DFT results

When a neutral Ge atom on Si's site in clean Si(001)-(2×1) surface, εxx = εyy = +3.0% (2.51 nm² surface cell) is calculated with HSE06-D3(BJ)//r²SCAN+rVV10 (remark: r2SCAN+rVV10 missed its lab check), the energy of the atom in the sixth layer relative to the ninth layer is 0.00 eV.
When an O atom (bonded to 3 In and 1 Ga; 2.85 Å from the defect) at an O vacancy (charge 0; the missing O was bonded to 2 In, 1 Ga and 1 Zn; nearest metals Zn at 1.5 Å, In at 1.9 Å, Ga at 2.1 Å, In at 3.0 Å and Ga at 3.6 Å) in a-InGaZnO4 cooled at a rate of 3 × 10¹² K/s is calculated with HSE06 on r²SCAN geometries (remark: such values missed their lab check; a learned potential made the glass; includes a lasting rearrangement of the glass), the C_Q (e²qQ/h) of ¹⁷O is 2.38 MHz.
We ran RPBE//rev-vdW-DF2 on CH2CNC adsorbed on Al-terminated RuAl(100) (remark: the same calculation in rev-vdW-DF2 missed its lab check) and found that its formation energy relative to CH4(g), NH3(g) and H2(g) is 6.09 eV.
We ran transition-state theory on HSE06-D3(BJ)//r²SCAN+rVV10 on the reaction O-[C4H12NSi]* + Hf(NMe2)4 → O-Hf(NMe2)3* + [C4H12NSi]NMe2* (Hf(NMe2)4 = tetrakis(dimethylamido)hafnium) at a full inhibitor layer of bis(dimethylamino)dimethylsilane (bound by SiMe2(NMe2)2 + H* → SiC4H12N* + C2H7N; 2.3 per nm²) on hydroxylated m-ZrO2(-111) with 4.5 bridging OH/nm² (1.33 nm² slab cell, gas phase at 10 Pa) (remark: not checked against measurements; from a constrained structure, not a true saddle; the reference layer relaxed to a lower form; with estimated vibrations) and found that its Arrhenius activation energy of the surface reaction starting from the adsorbed state at 250 °C is 4.02 eV, its base-10 logarithm of the unimolecular rate constant from the adsorbed state in s⁻¹ at 250 °C is -31.7 and its log10 of the reactive sticking coefficient at 250 °C is -45.7.
We ran PBE0-D3(BJ) on the gas-phase reaction CH2CHNCH2 → CH2NH + C2H2 (remark: not checked against measurements) and found that its ΔHr(T = 298 K) is 182.8 kJ mol⁻¹ and its entropy change of the reaction at 298 K and 1 bar is 147 J/(mol K).
We ran harmonic transition-state theory on rev-vdW-DF2 on the loss of one H atom from adsorbed CH2NH to the W(110) surface, leaving CH2N* and H* (remark: this method missed its lab check on barriers) and found that its log10 of the rate constant of the forward reaction in s⁻¹ at 200 °C is 3.6, its log10 of the rate constant of the forward reaction in s⁻¹ at 300 °C is 5.3, its log10 of the rate constant of the forward reaction in s⁻¹ at 400 °C is 6.6, its log10(k_rev/s⁻¹) at 300 °C, per site at unit coverages is -0.8 and its log10 of the fraction of gas-phase collisions with the surface that lead to reaction at 300 °C is 0.0.
We ran r²SCAN+rVV10 on a Cl atom (in Cl3OW; bonded to W) of reacted WOCl4 (split into Cl3OW (on Ru) and Cl (on Ru)) on uncovered (0001) face of ruthenium (surface concentration Γ = 0.99 nm⁻²) (remark: other products may be lower) and found that its Cl–W bond length is 2.29 angstrom and its height along the surface normal, measured from the adsorbate-free slab's topmost heavy atom is 3.8 angstrom.
We ran r²SCAN-D4//ωB97X-D3(BJ) on the gas-phase ion-pair formation e⁻ + SiFCl → SiF⁺ + Cl⁻ + e⁻ (remark: not checked against measurements) and found that its thermochemical onset at 0 K is 8.65 eV.
We ran r²SCAN+rVV10 on Hf0.5Zr0.5O2 with the tetragonal P42/nmc structure (coherent with the (001) plane of the polar phase at -1% biaxial strain, in its own most stable orientation, one SQS supercell (Hf16Zr16O64)) and found that its cell volume per cation is 32.96 Å3 and its mean of the two in-plane normal stresses (positive in tension) is -3.6 GPa.
We ran r²SCAN-D4//ωB97X-D3(BJ) on the gas-phase dissociation ZnEt2(PMe3) → ZnEt(PMe3) + C2H5 (remark: not checked against measurements) and found that its dissociation energy at 0 K is 2.55 eV.
When CH2NCH* → CH2NC* + H* on the Mo/N-terminated β-Mo2N(001) surface is calculated with RPBE//rev-vdW-DF2 (remark: not checked against measurements; the program warned about an electronic state), the reaction energy for separately adsorbed reactants and products is 0.22 eV.
When the gas-phase DEA channel Be(OH)2 + e⁻ → Be(OH) + OH⁻ is calculated with CCSD(T)//ωB97X-D3(BJ) (remark: not checked against measurements), the thermochemical onset at 0 K is 4.20 eV.
When an O vacancy near the interface of Al2O3 on Al0.25Ga0.75N(0001) (1.1 Å into the amorphous Al2O3 from interface 2, the N face, (000-1), of Al0.25Ga0.75N against Al2O3, at a site bonded to 3 Al) is calculated with r²SCAN (remark: one site in one model; a metastable level in HSE06; a nearby site is lower; a lower state of another sort isn't counted; the defect moves or rebonds away from this site; a lower structure may be missing; the same calculation in HSE06 missed its lab check), the Et − Ev (+2/+1), Al0.25Ga0.75N is 1.20 eV.
We ran r²SCAN+rVV10 on Sm-substituted polar orthorhombic ZrO2 with Sm on 18.8% of cation sites and 4.69% of the O sites vacant to compensate it (at zero stress, single quasirandom Zr26Sm6O61 supercell without domain walls, tensor axes: 1 long axis, 3 along P (P = 0 in fluorite)) (remark: not checked against measurements; the polar phase is strongly distorted) and found that its stiffness coefficient C44 is 66 GPa, its stiffness coefficient C55 is 58 GPa and its stiffness coefficient C66 is 70 GPa.
We ran CCSD(T)//ωB97X-D3(BJ) on the gas-phase ion-pair formation e⁻ + Zr(NH2)(NMe2) → Zr(NH2)⁺ + NMe2⁻ + e⁻ (remark: not checked against measurements; a ground state's spin is unsure) and found that its thermochemical onset at 0 K is 9.52 eV.
We ran vdW-DF2 on NMe3 adsorbed on bare Ir(111) (coverage 0.98 × 10¹⁴ cm⁻², molecular state) (remark: the same calculation in r2SCAN+rVV10 missed its lab check) and found that its adsorption energy E_ads (negative = exothermic) is -0.98 eV.
We ran PBE0-D3(BJ)//ωB97X-D3(BJ) on the gas-phase dissociative electron attachment e⁻ + Pt(acac) → Pt + acac⁻ (acac: acetylacetonato) (remark: not checked against measurements; a ground state's spin is unsure) and found that its thermochemical onset at 0 K is 0.16 eV.
When the band of the symmetric Si-H stretch of SiH2 bonded to C and Si (one mode per cell) at the reacting site after the step Si2H6(g) → Si2H5* + H* (at the two atoms of one dimer (bare Si and bare C)) on (2×1) reconstruction of clean Si(001) (cell area 2.4 nm²) is calculated with GGA-PBEsol (remark: not checked against measurements; the product may have lower forms; rough, from few k-points), the per-cell infrared absorption intensity summed over x and y in the surface plane is 2.3 km/mol.
We ran r²SCAN ΔSCF on a Ti-site vacancy (VTi) in rutile TiO2 (P4_2/mnm, tetragonal) (charge -4, atom: Ti with 6 O at 1.81 to 2.10 Å, 2.8 Å from the defect) (remark: such values missed their lab check, which had only other elements) and found that its Ti 2p core-level binding energy shift from the defect-free crystal is -0.48 eV, its initial-state Ti 2p binding-energy shift with respect to the pristine crystal is -0.59 eV and its final-state term of the Ti 2p CLS (referenced to the defect-free bulk) is 0.11 eV.
When a C atom (bonded to 3 H and C; one of 6 alike) of intact adsorbed Al(iBu)3 on silanol-terminated SiO2 (α-cristobalite, (101) face) with 4.9 single ≡Si–OH sites per nm² (surface concentration Γ = 0.61 nm⁻²) is calculated with PBEsol ΔSCF on r²SCAN+rVV10 geometries (remark: its lab check passed, but had no case like this), the BE(C 1s) relative to E_vac of the surface prior to adsorption (single-line experimental calibration) is 289.53 eV.
When a regular Si-Si bond near the interface of nitrided SiO2 on Si(001) (1.2 Å into the Si from interface 1, total charge 0, reaction: Si-Si + H2O → Si-OH + H-Si) is calculated with r²SCAN + harmonic transition-state theory (remark: one path at one site in one model; only H's modes are counted; no tunnelling; not checked against measurements), the forward-rate isotope ratio, H over D, at T = 125 °C is 5.3, the forward-rate isotope ratio, H over D, at T = 400 °C is 2.8, the kH/kD for the reverse reaction at 125 °C is 2.0 and the kH/kD for the reverse reaction at 400 °C is 1.7.
We ran B2GP-PLYP-D3(BJ)//ωB97X-D3(BJ) on the S(OH) + O⁺ + 2e⁻ channel in the electron ionization of gas-phase SO(OH) (remark: not checked against measurements) and found that its thermochemical onset at 0 K is 18.52 eV.
When Nb on Hf's site next to a vacancy of O in monoclinic HfO2 (P21/c) (on the O site with 3 Hf neighbours at a mean 2.08 Å, net spin 1 μB at charge +2 and 0 μB at charge +1) is calculated with HISS (remark: a lower electronic state was found; the host also self-traps holes; such values missed their lab check), the vertical emission energy for radiative capture of a hole by the defect in charge state +1 is 3.06 eV and the optical ionization energy (vertical) for hole detrapping from charge +2 is 5.46 eV.
When a native Al interstitial (Al_i) in sapphire (Al2O3) (charge -2, spin 1/2, about C3 symmetry, nucleus: Al with 3 O at 1.80 Å and 1 Al at 2.25 Å, part of the defect, 2.42 Å from the atom with the most spin) is calculated with HSE06 (remark: the state is in doubt; the isotropic part lacks core polarization), the isotropic component of the aluminum-27 hyperfine interaction is 419 MHz and the b(²⁷Al) = (A∥ − A_iso)/2 is 43.4 MHz.